Relaxed structures from a DFT study of interstitial F at the P core of the 90° Shockley partial in InP (F-43m)

They can include metastable forms and reference structures, such as a clean host or a free molecule. Learned potentials proposed many of the starting structures, and made any amorphous part.

The defect in the dipole's cell (FIn288P288, charge -3), relaxed in r2SCAN:
577
Lattice="20.4103 -20.5032 0.021 22.9027 20.5032 -0.0398 0 0 16.707" pbc="T T T"
P 21.238 -17.52 0.044
In 23.627 -16.656 0.033
P 16.284 -14.093 0.031
P 23.522 -14.096 0.016
In 18.7 -13.244 0.025
P 11.418 -10.663 0.035
P 18.677 -10.678 0.014
In 13.842 -9.802 0.011
In 21.091 -9.824 0.005
In 8.95 -6.371 0.027
In 30.719 -6.408 -0.004
P 37.691 -3.921 0.006
P 8.853 -3.815 0.028
In 3.972 -2.987 0.036
P 39.767 -0.449 -0.01
In 8.193 0.402 0.045
P 36.887 2.93 0.028
In 31.891 3.739 0.035
In 39.292 3.841 0.013
P 17.445 6.446 -0.012
P 24.602 6.42 -0.019
P 31.893 6.354 0.021
In 34.306 7.25 0.006
In 19.837 7.289 -0.016
In 27.028 7.26 -0.016
P 19.839 9.839 -0.002
P 27.054 9.825 -0.007
In 15.045 10.64 0.01
In 22.239 10.69 -0.007
In 29.475 10.68 0.004
P 22.185 13.244 0.004
P 29.439 13.245 -0.006
In 17.392 14.044 -0.006
In 24.589 14.098 -0.003
P 24.467 16.652 0.002
In 19.636 17.498 0
P 3.588 -0.445 0.111
In 1.176 0.431 0.082
P 15.006 13.181 0.056
In 33.231 -3.054 0.244
In 14.549 0.592 0.193
P 34.057 -0.622 0.915
In 12.062 0.593 1.464
P 12.752 -3.722 1.935
P 36.065 -0.655 1.855
In 25.419 0.415 1.9
In 12.67 -6.301 2.039
P 27.2 -3.874 2.031
In 29.598 -3.05 2.042
P 29.945 -0.52 1.95
P 22.949 -0.429 2.034
P 11.431 3.035 2.013
P 25.708 2.977 2.035
In 28.165 3.809 2.032
In 6.763 3.895 2.042
In 13.793 3.94 2.04
In 9.072 7.28 2.025
P 17.631 -17.513 2.133
In 20.035 -16.656 2.128
P 19.915 -14.099 2.111
P 27.089 -14.063 2.07
In 15.022 -13.28 2.117
In 22.318 -13.246 2.101
P 15.034 -10.693 2.106
P 22.285 -10.689 2.09
P 29.452 -10.685 2.066
In 31.863 -9.899 2.07
In 10.214 -9.767 2.126
In 17.459 -9.831 2.103
In 24.685 -9.825 2.083
P 31.846 -7.369 2.066
P 17.513 -7.262 2.101
P 24.715 -7.273 2.073
P 10.23 -7.177 2.114
In 19.939 -6.407 2.086
In 27.116 -6.422 2.062
P 5.23 -3.823 2.134
P 20.091 -3.847 2.085
In 36.542 -3.165 2.14
In 22.518 -2.965 2.052
In 15.278 -2.931 2.059
P 15.908 -0.445 2.114
In 18.28 0.427 2.098
In 40.844 0.435 2.106
P 4.404 2.974 2.095
P 18.511 2.984 2.072
In 35.531 3.693 2.095
In 20.906 3.857 2.068
P 35.505 6.308 2.083
P 21.006 6.416 2.077
P 28.246 6.387 2.064
P 13.847 6.471 2.069
In 30.685 7.234 2.102
In 16.252 7.267 2.078
In 23.412 7.276 2.076
P 16.247 9.808 2.095
P 23.437 9.836 2.086
P 30.704 9.822 2.093
In 18.634 10.676 2.09
In 25.85 10.692 2.084
P 18.576 13.225 2.103
P 25.813 13.254 2.09
In 20.963 14.09 2.092
In 28.229 14.119 2.092
P 20.831 16.643 2.097
In 23.218 17.508 2.083
P 22.854 20.056 2.089
In 34.231 -6.544 2.198
In 7.651 -2.922 2.159
In 4.814 0.429 2.174
P 33.019 2.886 2.197
P 7.264 -0.381 2.272
P 34.178 -4.021 2.361
In 32.282 0.395 2.406
P 12.325 -0.423 3.856
In 28.791 0.416 3.99
P 30.629 -4.09 4.107
P 23.668 -3.851 4.142
In 26.078 -2.988 4.119
In 11.645 -2.887 4.095
P 26.401 -0.441 4.091
P 39.577 -0.443 4.129
In 37.08 0.392 4.13
P 29.348 2.938 4.144
P 14.929 2.971 4.114
P 22.09 2.986 4.15
In 24.517 3.841 4.129
In 10.274 3.933 4.114
P 10.263 6.473 4.114
P 21.233 -17.525 4.215
In 23.629 -16.668 4.205
P 16.272 -14.114 4.201
P 23.507 -14.113 4.19
In 18.688 -13.259 4.196
In 25.901 -13.257 4.175
P 11.419 -10.687 4.205
P 18.672 -10.695 4.186
P 25.851 -10.707 4.17
In 28.25 -9.877 4.159
In 13.83 -9.778 4.185
In 21.084 -9.838 4.178
P 21.132 -7.279 4.169
P 28.24 -7.341 4.152
P 13.858 -7.189 4.16
In 30.657 -6.602 4.161
In 16.308 -6.371 4.186
In 23.537 -6.405 4.157
In 9.031 -6.245 4.208
P 16.428 -3.806 4.189
P 9.07 -3.637 4.216
In 3.935 -2.994 4.208
In 18.897 -2.967 4.168
P 3.542 -0.451 4.2
P 19.362 -0.436 4.223
In 1.127 0.423 4.201
In 14.72 0.398 4.19
In 21.799 0.432 4.15
P 36.845 2.953 4.171
P 7.885 3.099 4.151
In 17.317 3.835 4.152
In 39.274 3.82 4.167
P 17.411 6.393 4.169
P 24.622 6.41 4.153
P 31.871 6.356 4.218
In 34.308 7.22 4.176
In 12.66 7.284 4.157
In 19.805 7.261 4.165
In 27.046 7.268 4.152
P 12.644 9.817 4.156
P 19.821 9.817 4.18
P 27.082 9.842 4.166
In 15.054 10.611 4.195
In 22.22 10.681 4.173
In 29.505 10.723 4.177
P 15.025 13.138 4.243
P 22.166 13.237 4.183
P 29.511 13.307 4.172
In 17.385 14.057 4.209
In 24.569 14.092 4.174
P 24.435 16.647 4.176
In 19.62 17.519 4.181
P 37.684 -3.902 4.272
In 31.848 3.768 4.275
In 32.916 -3.115 4.41
In 8.376 0.583 4.399
P 32.184 -0.63 4.891
In 10.858 0.586 5.661
P 30.158 -0.672 5.85
P 29.447 -10.695 6.249
P 24.692 -7.287 6.249
In 27.097 -6.459 6.242
P 20.098 -3.854 6.246
P 27.156 -3.91 6.219
In 29.559 -3.161 6.178
In 22.524 -2.982 6.239
P 22.938 -0.443 6.245
In 25.35 0.447 6.222
In 40.783 0.417 6.24
P 11.442 3.035 6.179
P 18.487 2.977 6.245
P 25.693 2.995 6.232
In 20.896 3.84 6.234
In 28.145 3.836 6.218
In 13.831 3.859 6.218
P 13.842 6.412 6.23
P 21.002 6.403 6.248
P 28.238 6.404 6.249
In 9.069 7.267 6.215
In 23.41 7.262 6.239
P 22.839 20.071 6.242
P 17.596 -17.523 6.301
In 20.007 -16.674 6.297
P 19.898 -14.112 6.288
P 27.084 -14.076 6.276
In 22.304 -13.261 6.278
In 15.061 -13.243 6.292
P 15.048 -10.668 6.269
P 22.27 -10.701 6.269
In 31.854 -9.888 6.27
In 10.22 -9.783 6.295
In 17.472 -9.826 6.273
In 24.669 -9.838 6.254
P 31.833 -7.361 6.272
P 17.524 -7.263 6.26
P 10.232 -7.19 6.292
In 34.222 -6.522 6.333
In 19.948 -6.41 6.258
In 12.67 -6.308 6.273
P 5.204 -3.851 6.283
P 12.742 -3.721 6.276
In 36.438 -2.991 6.327
In 7.614 -2.928 6.279
In 15.248 -2.915 6.3
P 36.052 -0.457 6.258
P 7.001 -0.439 6.325
In 4.631 0.417 6.318
In 18.122 0.431 6.296
P 4.388 2.975 6.277
In 35.626 3.806 6.3
In 6.76 3.879 6.266
P 35.551 6.385 6.268
In 16.235 7.254 6.261
In 30.675 7.25 6.297
P 16.24 9.798 6.289
P 23.433 9.823 6.255
P 30.702 9.831 6.272
In 18.627 10.673 6.272
In 25.846 10.676 6.253
P 18.573 13.222 6.299
P 25.802 13.237 6.256
In 20.956 14.104 6.27
In 28.215 14.099 6.252
P 20.822 16.658 6.276
In 23.207 17.522 6.263
P 34.139 -4.004 6.418
P 15.66 -0.378 6.414
P 33.19 2.957 6.354
In 33.61 0.431 6.683
P 10.582 -0.441 8.034
In 29.18 0.391 8.114
P 26.646 -0.44 8.221
In 25.889 -13.219 8.349
P 25.856 -10.675 8.345
In 28.26 -9.851 8.335
P 28.259 -7.312 8.335
P 13.892 -7.239 8.337
In 23.542 -6.403 8.343
P 30.659 -3.967 8.312
P 16.481 -3.848 8.344
P 23.687 -3.844 8.331
In 18.927 -2.99 8.343
In 26.101 -2.962 8.313
In 11.271 -2.91 8.267
P 19.357 -0.455 8.334
In 21.762 0.438 8.313
P 29.407 2.95 8.274
P 7.941 2.977 8.332
P 22.075 2.988 8.327
P 15.008 3.105 8.331
In 10.3 3.892 8.278
In 17.383 3.904 8.339
In 24.5 3.857 8.32
P 10.261 6.437 8.297
P 17.445 6.446 8.348
P 24.603 6.415 8.335
In 12.662 7.251 8.317
In 19.836 7.29 8.34
In 27.03 7.255 8.341
P 12.652 9.787 8.324
P 27.055 9.82 8.347
In 22.236 10.695 8.344
P 29.44 13.242 8.349
In 24.582 14.103 8.345
P 24.457 16.658 8.341
P 21.221 -17.529 8.384
In 23.612 -16.669 8.379
P 16.275 -14.108 8.385
P 23.507 -14.11 8.366
In 18.688 -13.253 8.379
P 11.418 -10.686 8.39
P 18.671 -10.686 8.367
In 13.84 -9.814 8.366
In 21.084 -9.831 8.359
P 21.131 -7.269 8.352
In 30.66 -6.495 8.351
In 8.951 -6.374 8.38
In 16.331 -6.403 8.353
P 37.629 -3.857 8.417
P 8.854 -3.817 8.381
In 3.963 -2.984 8.38
P 3.549 -0.445 8.441
P 39.67 -0.438 8.353
In 37.186 0.334 8.445
In 1.12 0.418 8.386
In 8.194 0.401 8.396
P 36.861 2.923 8.375
In 31.896 3.753 8.43
In 39.263 3.821 8.364
P 31.888 6.347 8.382
In 34.318 7.219 8.374
P 19.839 9.839 8.356
In 15.04 10.655 8.372
In 29.475 10.677 8.362
P 14.987 13.194 8.422
P 22.18 13.25 8.352
In 17.354 14.104 8.372
In 19.589 17.521 8.361
In 33.008 -3.057 8.498
In 14.548 0.593 8.547
P 33.669 -0.701 8.878
In 12.062 0.594 9.819
P 12.753 -3.724 10.287
P 29.981 -0.511 10.319
In 25.395 0.431 10.309
P 27.089 -14.065 10.421
P 22.283 -10.692 10.444
P 29.456 -10.684 10.419
In 31.869 -9.89 10.427
In 24.681 -9.828 10.439
P 31.858 -7.363 10.418
P 24.709 -7.276 10.431
In 19.941 -6.408 10.443
In 27.111 -6.43 10.423
In 12.671 -6.304 10.391
P 27.198 -3.879 10.409
P 20.095 -3.847 10.442
In 22.524 -2.971 10.418
In 29.598 -3.044 10.408
In 15.279 -2.932 10.411
P 22.941 -0.431 10.389
In 40.85 0.425 10.437
P 4.398 2.973 10.441
P 11.431 3.037 10.369
P 18.511 2.982 10.426
P 25.717 2.983 10.392
In 28.186 3.8 10.391
In 6.76 3.893 10.393
In 13.793 3.943 10.396
In 20.905 3.855 10.421
P 21.008 6.412 10.428
P 28.25 6.379 10.418
P 13.846 6.475 10.427
In 9.072 7.281 10.379
In 16.249 7.277 10.435
In 23.412 7.276 10.427
P 23.438 9.836 10.434
P 30.707 9.815 10.449
In 18.629 10.69 10.441
In 25.848 10.696 10.433
P 18.569 13.238 10.449
P 25.811 13.257 10.436
In 20.958 14.099 10.439
In 28.227 14.123 10.441
P 20.827 16.647 10.434
In 23.212 17.51 10.427
P 22.863 20.056 10.426
P 17.625 -17.518 10.479
In 20.025 -16.663 10.474
P 19.915 -14.102 10.462
In 15.022 -13.288 10.477
In 22.317 -13.25 10.453
P 15.035 -10.698 10.461
In 10.217 -9.774 10.479
In 17.459 -9.833 10.457
P 17.514 -7.263 10.456
P 10.231 -7.183 10.466
In 34.22 -6.437 10.545
P 5.226 -3.82 10.479
In 7.647 -2.919 10.508
In 36.481 -2.881 10.514
P 15.908 -0.446 10.466
In 4.796 0.427 10.503
In 18.28 0.424 10.452
P 33.051 2.831 10.549
In 35.572 3.644 10.492
P 35.514 6.28 10.451
In 30.688 7.226 10.474
P 16.243 9.819 10.454
P 34.149 -3.914 10.63
P 7.251 -0.379 10.616
P 36.039 -0.402 10.563
In 32.396 0.301 10.783
P 12.324 -0.423 12.209
In 28.785 0.425 12.323
In 11.644 -2.887 12.446
P 23.512 -14.11 12.542
In 25.906 -13.254 12.527
In 18.709 -13.241 12.549
P 18.684 -10.68 12.54
P 25.858 -10.703 12.523
In 28.256 -9.87 12.51
In 13.832 -9.776 12.537
In 21.095 -9.829 12.533
P 21.138 -7.271 12.527
P 28.251 -7.334 12.51
P 13.859 -7.187 12.513
In 30.668 -6.588 12.505
In 16.309 -6.369 12.539
In 23.543 -6.4 12.518
P 30.658 -4.078 12.466
P 16.428 -3.804 12.542
P 23.677 -3.847 12.51
In 18.897 -2.966 12.523
In 26.089 -2.986 12.498
P 3.556 -0.448 12.547
P 26.401 -0.439 12.471
In 1.145 0.428 12.535
In 14.719 0.398 12.543
In 21.799 0.434 12.514
In 37.376 0.393 12.499
P 29.362 2.939 12.508
P 14.929 2.97 12.468
P 22.09 2.987 12.501
P 7.882 3.103 12.504
In 17.317 3.835 12.505
In 24.516 3.842 12.488
In 39.31 3.848 12.53
In 10.272 3.939 12.468
P 17.411 6.393 12.52
P 24.621 6.411 12.504
P 10.265 6.479 12.47
In 34.318 7.22 12.528
In 12.661 7.296 12.514
In 19.806 7.259 12.514
In 27.044 7.274 12.5
P 12.648 9.831 12.515
P 19.825 9.814 12.521
P 27.081 9.848 12.514
In 15.049 10.654 12.543
In 22.222 10.682 12.521
In 29.505 10.726 12.529
P 22.17 13.236 12.525
P 29.509 13.311 12.522
In 17.384 14.101 12.543
In 24.571 14.093 12.522
P 24.439 16.647 12.518
In 19.649 17.522 12.539
P 21.231 -17.522 12.564
In 23.628 -16.667 12.554
P 16.3 -14.089 12.558
P 11.421 -10.686 12.559
In 9.03 -6.243 12.557
P 37.693 -3.863 12.558
P 9.068 -3.635 12.565
In 3.937 -2.993 12.556
P 19.363 -0.436 12.577
P 39.817 -0.436 12.586
P 36.921 2.961 12.572
In 31.884 3.734 12.624
P 31.886 6.334 12.576
P 15.019 13.188 12.58
In 32.954 -3.094 12.739
In 8.368 0.585 12.745
P 32.274 -0.62 13.344
In 10.852 0.586 14.009
P 30.183 -0.685 14.138
In 29.598 -3.151 14.541
P 11.439 3.035 14.531
P 19.917 -14.096 14.643
P 27.09 -14.067 14.63
In 15.081 -13.217 14.641
In 22.321 -13.248 14.633
P 22.284 -10.689 14.624
P 29.457 -10.678 14.603
P 15.059 -10.647 14.624
In 31.861 -9.861 14.627
In 10.218 -9.774 14.644
In 17.482 -9.813 14.627
In 24.683 -9.827 14.609
P 17.529 -7.253 14.614
P 24.71 -7.276 14.606
P 31.853 -7.327 14.626
P 10.23 -7.182 14.642
In 19.952 -6.403 14.613
In 27.114 -6.443 14.601
In 12.669 -6.304 14.624
P 27.19 -3.898 14.595
P 5.203 -3.848 14.636
P 20.097 -3.849 14.601
P 12.74 -3.718 14.628
In 22.521 -2.973 14.601
In 36.516 -2.97 14.635
In 7.613 -2.926 14.631
P 22.944 -0.439 14.601
P 36.118 -0.443 14.556
In 18.122 0.431 14.65
In 25.373 0.43 14.631
In 40.968 0.449 14.642
P 4.388 2.98 14.631
P 18.488 2.977 14.596
P 25.688 2.99 14.585
In 20.897 3.841 14.588
In 6.76 3.885 14.62
In 13.829 3.858 14.571
In 28.127 3.856 14.559
In 35.699 3.861 14.637
P 13.842 6.413 14.582
P 21.002 6.404 14.599
P 28.237 6.421 14.595
P 35.573 6.429 14.63
In 30.682 7.249 14.646
In 9.074 7.281 14.57
In 16.234 7.259 14.608
In 23.41 7.264 14.591
P 16.241 9.805 14.626
P 23.433 9.825 14.606
P 30.703 9.833 14.621
In 18.633 10.665 14.611
In 25.846 10.678 14.604
P 18.589 13.21 14.614
P 25.801 13.239 14.608
In 20.973 14.09 14.621
In 28.215 14.102 14.604
P 20.854 16.64 14.624
In 23.237 17.514 14.62
P 22.969 20.07 14.634
P 17.632 -17.509 14.672
In 20.034 -16.655 14.659
In 34.243 -6.485 14.69
In 15.246 -2.914 14.652
P 7.002 -0.436 14.679
In 4.632 0.421 14.673
P 33.281 3.005 14.709
P 34.198 -3.951 14.774
P 15.66 -0.378 14.766
In 33.704 0.505 15.206
P 10.582 -0.439 16.385
In 29.527 0.482 16.386
F 31.786 0.785 16.453
In 11.27 -2.908 16.62
P 26.743 -0.425 16.577
In 37.349 0.375 16.585
P 29.393 3.023 16.617
In 10.299 3.892 16.63
In 25.904 -13.198 16.703
P 25.882 -10.65 16.699
In 28.287 -9.81 16.689
P 21.137 -7.264 16.705
P 28.314 -7.26 16.69
P 13.892 -7.23 16.69
In 16.331 -6.398 16.707
In 23.548 -6.394 16.694
P 16.478 -3.844 16.698
P 23.696 -3.838 16.682
P 30.808 -3.847 16.679
In 18.923 -2.986 16.696
In 26.097 -2.902 16.659
P 19.357 -0.452 16.689
In 21.764 0.438 16.668
P 7.939 2.978 16.685
P 22.074 2.99 16.681
P 15.008 3.103 16.682
In 17.384 3.903 16.69
In 24.5 3.861 16.67
P 10.261 6.438 16.65
In 12.662 7.251 16.668
P 12.653 9.789 16.675
